Simulation summary

Li3Be3As2P [P4/nmm], temperature: 300 by HSE06 => largest principal value of the lattice thermal conductivity tensor at room temperature (HSE06, phonon BTE) 9.34 W/m·K, directionally averaged lattice thermal conductivity κL of the isotopically pure crystal at room temperature from the HSE06 phonon BTE 7.04 W/m·K, four-phonon scattering fraction for heat-carrying phonons at room temperature (BTE, HSE06) 8.9 %, MFP below which phonons contribute 50% of κ_lat at room temperature (HSE06, BTE) 15.9 nm, a-axis lattice thermal conductivity at room temperature (BTE, HSE06) 9.34 W/m·K, lattice contribution to the thermal conductivity along b at room temperature (Boltzmann transport, HSE06 hybrid functional) 9.34 W/m·K
Be4TeO7 [P63mc], temperature: 300 by HSE06 => largest principal value of the lattice thermal conductivity tensor at room temperature (HSE06, phonon BTE) 62.45 W/m·K, directionally averaged lattice thermal conductivity κL of the isotopically pure crystal at room temperature from the HSE06 phonon BTE 62.92 W/m·K, four-phonon scattering fraction for heat-carrying phonons at room temperature (BTE, HSE06) 2.0 %, MFP below which phonons contribute 50% of κ_lat at room temperature (HSE06, BTE) 222.7 nm, a-axis lattice thermal conductivity at room temperature (BTE, HSE06) 62.45 W/m·K, lattice contribution to the thermal conductivity along b at room temperature (Boltzmann transport, HSE06 hybrid functional) 62.45 W/m·K
O3-NaScO2 [R-3m], temperature: 300 by HSE06 => largest principal value of the lattice thermal conductivity tensor at room temperature (HSE06, phonon BTE) 15.06 W/m·K, directionally averaged lattice thermal conductivity κL of the isotopically pure crystal at room temperature from the HSE06 phonon BTE 12.24 W/m·K, four-phonon scattering fraction for heat-carrying phonons at room temperature (BTE, HSE06) 9.4 %, MFP below which phonons contribute 50% of κ_lat at room temperature (HSE06, BTE) 14.6 nm, a-axis lattice thermal conductivity at room temperature (BTE, HSE06) 15.06 W/m·K, lattice contribution to the thermal conductivity along b at room temperature (Boltzmann transport, HSE06 hybrid functional) 15.06 W/m·K
ZnGaRhO4 [Imma], temperature: 300 by HSE06 => largest principal value of the lattice thermal conductivity tensor at room temperature (HSE06, phonon BTE) 37.73 W/m·K, directionally averaged lattice thermal conductivity κL of the isotopically pure crystal at room temperature from the HSE06 phonon BTE 35.19 W/m·K, four-phonon scattering fraction for heat-carrying phonons at room temperature (BTE, HSE06) 3.7 %, MFP below which phonons contribute 50% of κ_lat at room temperature (HSE06, BTE) 220.2 nm, a-axis lattice thermal conductivity at room temperature (BTE, HSE06) 31.03 W/m·K, lattice contribution to the thermal conductivity along b at room temperature (Boltzmann transport, HSE06 hybrid functional) 37.73 W/m·K
Li2Zn3Ge3O4N4 [P-4], temperature: 300 by HSE06 => largest principal value of the lattice thermal conductivity tensor at room temperature (HSE06, phonon BTE) 27.73 W/m·K, directionally averaged lattice thermal conductivity κL of the isotopically pure crystal at room temperature from the HSE06 phonon BTE 22.77 W/m·K, four-phonon scattering fraction for heat-carrying phonons at room temperature (BTE, HSE06) 3.4 %, MFP below which phonons contribute 50% of κ_lat at room temperature (HSE06, BTE) 109.6 nm, a-axis lattice thermal conductivity at room temperature (BTE, HSE06) 27.73 W/m·K, lattice contribution to the thermal conductivity along b at room temperature (Boltzmann transport, HSE06 hybrid functional) 27.73 W/m·K
AlSi2C2N [R3m], temperature: 300 by HSE06 => largest principal value of the lattice thermal conductivity tensor at room temperature (HSE06, phonon BTE) 334.51 W/m·K, directionally averaged lattice thermal conductivity κL of the isotopically pure crystal at room temperature from the HSE06 phonon BTE 315.15 W/m·K, four-phonon scattering fraction for heat-carrying phonons at room temperature (BTE, HSE06) 1.4 %, MFP below which phonons contribute 50% of κ_lat at room temperature (HSE06, BTE) 493.3 nm, a-axis lattice thermal conductivity at room temperature (BTE, HSE06) 334.51 W/m·K, lattice contribution to the thermal conductivity along b at room temperature (Boltzmann transport, HSE06 hybrid functional) 334.51 W/m·K
K2Tl2Al3Si3O12Cl [P23], temperature: 300 by HSE06 => largest principal value of the lattice thermal conductivity tensor at room temperature (HSE06, phonon BTE) 1.44 W/m·K, directionally averaged lattice thermal conductivity κL of the isotopically pure crystal at room temperature from the HSE06 phonon BTE 1.44 W/m·K, four-phonon scattering fraction for heat-carrying phonons at room temperature (BTE, HSE06) 11.0 %, MFP below which phonons contribute 50% of κ_lat at room temperature (HSE06, BTE) 2.7 nm, a-axis lattice thermal conductivity at room temperature (BTE, HSE06) 1.44 W/m·K, lattice contribution to the thermal conductivity along b at room temperature (Boltzmann transport, HSE06 hybrid functional) 1.44 W/m·K
chalcopyrite zinc germanium nitride, temperature: 300 by HSE06 => largest principal value of the lattice thermal conductivity tensor at room temperature (HSE06, phonon BTE) 70.51 W/m·K, directionally averaged lattice thermal conductivity κL of the isotopically pure crystal at room temperature from the HSE06 phonon BTE 71.71 W/m·K, four-phonon scattering fraction for heat-carrying phonons at room temperature (BTE, HSE06) 3.2 %, MFP below which phonons contribute 50% of κ_lat at room temperature (HSE06, BTE) 309.7 nm, a-axis lattice thermal conductivity at room temperature (BTE, HSE06) 62.93 W/m·K, lattice contribution to the thermal conductivity along b at room temperature (Boltzmann transport, HSE06 hybrid functional) 62.93 W/m·K